## ordered Mg<sub>0.2</sub>Cd<sub>0.4</sub>Zn<sub>0.4</sub>O in #12
PBE results
min. Zn–1NN distance: 2.140 angstrom
longest Zn–neighbour distance in the first coordination sphere: 2.283 angstrom

## Mo<sub>2</sub>Re<sub>2</sub>ZnAl in #8
PBEsol results
min. Zn–1NN distance: 2.689 angstrom
longest Zn–neighbour distance in the first coordination sphere: 3.162 angstrom

## ordered Cd<sub>0.75</sub>Zn<sub>0.25</sub>Se in #6
r²SCAN results
min. Zn–1NN distance: 2.460 angstrom
longest Zn–neighbour distance in the first coordination sphere: 2.516 angstrom

## EuZnAlP<sub>2</sub> in #11
PBE results
min. Zn–1NN distance: 2.463 angstrom
longest Zn–neighbour distance in the first coordination sphere: 2.550 angstrom